DFT results

Formula, Space group, Functional, Volumetric mass density [g/cm3], Energy relative to competing phases [meV/atom], Cohesive energy [eV atom⁻¹], Electronic density of states at the Fermi level N(EF) [per eV per atom]
Hf3SnN, Cmcm, r2SCAN meta-GGA, 12.63, 15, 6.44, 0.47